Calculated properties

bare TiSi$_2$ (001) substrate (C54 phase), intact adsorbed Mo(CO)6, at a coverage of 0.64/nm²; r2SCAN on r2SCAN+rVV10 geometries (remark: the thin slab distorts; the surface is metastable, as it has a lower form; at best metastable, as a reacted form is lower); work function with the adsorbate 4.48 eV
bare W(110), reacted WCl6 (split into Cl4W (on W) and 2 × Cl (on W)), coverage 0.88 per nm²; r2SCAN on r2SCAN+rVV10 geometries (remark: other products may be lower); work function with the adsorbate 4.42 eV
pristine tantalum (110) substrate, reacted SiHCl3 (split into ClSi (on Ta), H (on Ta) and 2 × Cl (on Ta)), at a coverage of 0.81/nm²; r2SCAN on r2SCAN+rVV10 geometries (remark: other products may be lower); work function with the adsorbate 4.85 eV
p(2×2)-O/Ir(111) (0.25 ML, fcc hollow), adsorbed product of the step Ru(EtCp)2 → Ru(EtCp)* + EtCp*, at a coverage of 0.98/nm²; r2SCAN on r2SCAN+rVV10 geometries (remark: the product may have lower forms); work function with the adsorbate 3.93 eV
pristine molybdenum (110) substrate, intact adsorbed HI, at a coverage of 0.89/nm²; r2SCAN on r2SCAN+rVV10 geometries (remark: at best metastable, as a reacted form is lower); work function with the adsorbate 4.16 eV
pristine palladium (111) substrate, reacted SiHMe3 (split into C3H9Si (on Pd) and H (on Pd)), at a coverage of 0.95/nm²; r2SCAN on r2SCAN+rVV10 geometries (remark: other products may be lower); work function with the adsorbate 4.74 eV
pristine cobalt (0001) substrate, intact adsorbed SiH(NMe2)3, at a coverage of 1.19/nm²; r2SCAN on r2SCAN+rVV10 geometries (remark: at best metastable, as a reacted form is lower); work function with the adsorbate 3.48 eV
pristine rhodium (111) substrate, intact adsorbed TiI4, at a coverage of 1.01/nm²; r2SCAN on r2SCAN+rVV10 geometries (remark: partly dissociated, with a bond stretched by over 18%; at best metastable, as a reacted form is lower); work function with the adsorbate 4.18 eV